compound  symmetry  case  theory  remark  result
YIr2Si2  I4/mmm  -  DFT (LDA)  without LO-TO splitting  top zone-centre optical mode 506 cm-1
TaTiSi4  F222  -  optB88-vdW  doubtful: it includes the strain energy of another functional's geometry  ΔH_f -0.38 eV atom⁻¹
NbHfN₂  P4/mmm, tetragonal  -  rSCAN  doubtful: it includes the strain energy of another functional's geometry  ΔH_f -1.53 eV atom⁻¹
SiGeO4  I41md  +1% uniaxial strain along [001]  DFT (PBEsol)  -  mean atomic volume 8.7 Å³ per atom
RuCoNi2Al5  Pmm2  at 16 GPa  DFT (PBEsol)  -  DOS within ~0.2 eV of E_F 0.842 states/eV per atom; DOS spin polarization near E_F -9.93 %
Mg₂Na₂CTe  Pmm2, orthorhombic  -  PW91+SOC  -  calculated bandgap energy 0.00 eV
ordered Zr₀.₇₅Ti₀.₂₅N  I4/mmm, tetragonal  -  LAK  doubtful: it includes the strain energy of another functional's geometry  ΔH_f -1.78 eV atom⁻¹
ScBiSTe₂  R3m, rhombohedral  -  MACE-MPA-0+D3(BJ) (machine-learned potential)  -  Hill shear modulus 19.34 GPa; Hill Young's modulus E_H 49.25 GPa; C11 69.60 GPa; C12 20.14 GPa; C13 23.90 GPa; C33 52.66 GPa